Calculated properties

When CoIn2TiO6 (space group #146) is calculated with CHGNet 0.3.0 (machine-learned potential) (remark: without LO-TO splitting), the highest Γ-point phonon frequency is 581 1/cm. When Ge7Si6C3 (space group #160) is calculated with MACE-MPA-0 (machine-learned potential) (remark: without LO-TO splitting), the highest Γ-point phonon frequency is 592 1/cm. When EuNi4Sb2 (space group #166) is calculated with MACE-MPA-0 (machine-learned potential) (remark: without LO-TO splitting), the highest Γ-point phonon frequency is 218 1/cm. When In3Al2N3As2 (space group Cm) is calculated with PET-OMat-S (machine-learned potential) (remark: without LO-TO splitting), the highest Γ-point phonon frequency is 670 1/cm. We ran MACE-MPA-0+D3(BJ) (machine-learned potential) on AgAuAl2O4 (space group #5) (remark: without LO-TO splitting) and found that its highest Γ-point phonon frequency is 821 1/cm. We ran MACE-MPA-0 (machine-learned potential) on SiAl2C (space group R-3m) (remark: without LO-TO splitting) and found that its highest Γ-point phonon frequency is 501 1/cm. We ran PET-OMat-S (machine-learned potential) on Ba2Ni2Pd2Sb3 (space group #119) (remark: without LO-TO splitting) and found that its highest Γ-point phonon frequency is 201 1/cm. When SrB2S4 (space group #66) is calculated with PET-MAD-S 1.6 (machine-learned potential) (remark: without LO-TO splitting), the highest Γ-point phonon frequency is 815 1/cm. When TiPdSi (space group #189) is calculated with MACE-MPA-0 (machine-learned potential) (remark: without LO-TO splitting), the highest Γ-point phonon frequency is 347 1/cm. When ordered ZnS0.25Te0.75 (space group #156) is calculated with Stillinger-Weber (force field) (remark: without LO-TO splitting), the highest Γ-point phonon frequency is 403 1/cm. When Mn3TeO8 (space group P2) is calculated with SevenNet-l3i5 (machine-learned potential) (remark: without LO-TO splitting), the highest Γ-point phonon frequency is 595 1/cm. When B3Al5As3Sb5 (space group R3m) is calculated with PET-OMat-S (machine-learned potential) (remark: without LO-TO splitting), the highest Γ-point phonon frequency is 610 1/cm.